Calculated properties

Compound	Space group	Case	Functional	Remark	Result
silver	Fm-3m, No. 225	(001) face, 8.0 Å film	DFT-PBE	-	near-Fermi-level density of states (DOS, window half-width ≈ 0.2 eV) 0.262 states/eV per atom
Co$_{2}$ZrSi$_{2}$	I4/mmm, No. 139	(100) face, 5.6 Å film	WC	-	near-Fermi-level density of states (DOS, window half-width ≈ 0.2 eV) 1.052 states/eV per atom
α-titanium trichloride	-	two-dimensional crystal, 1 layer	DFT-HSE06	-	magnetic moment per atom 0.2 μ_B/atom
MoWS$_{4}$	Cm, No. 8	two-dimensional crystal, 1 layer	DFT (LDA)	-	harmonic average of the effective mass of holes over crystal directions 0.502 m_0
TaNbC2	P-6m2	(11-20) surface, 6.1 Å film	DFT-PBEsol	-	work function 3.8 eV
HfTi2N3	I4/mmm	(110) surface, 6.5 Å film	DFT-PBEsol	doubtful: it includes the strain energy of another functional's geometry	surface formation energy 1.7 J m-2
Ge$_{2}$SiN$_{4}$	Cc, No. 9	neutral missing germanium atom (VGe) (site 2 of 2), 28-atom cell	DFT-PBEsol	-	total magnetization of the cell 4 μB; largest local magnetic moment (spin contribution) 0.471 μB
WMo$_{2}$CrN$_{4}$	P3m1, No. 156	neutral missing chromium atom (VCr), 32-atom cell, from the pure elements	MACE-MPA-0 (machine-learned potential)	-	energy of formation 1.0 eV
HfNb$_{3}$Ti$_{2}$C$_{6}$	C2/m, No. 12	-	DFT-PBEsol	-	lattice parameter along the a axis 13.65 angstrom; lattice parameter b 3.133 angstrom; c 6.269 angstrom; density 7.957 g/cc; mean NN distance 2.177 angstrom; lattice angle β of the conventional cell 103.3 °
VMoN$_{2}$	P6$_{3}$/mmc, No. 194	tungsten dopant on a vanadium site (W$_{V}$), 1 in 8	DFT-PBEsol	doubtful: it includes the strain energy of another functional's geometry	substitutional energy 1.6 eV
Ga4PAs3	Amm2	-	DFT-PBEsol	-	lattice parameter along the a axis 3.966 angstrom; lattice parameter b 7.927 angstrom; c 11.20 angstrom
zircon-type lutetium orthovanadate	I4$_{1}$/amd, No. 141	(110) face, 5.0 Å film	DFT-PBE	-	electron affinity (EA) 4.6 eV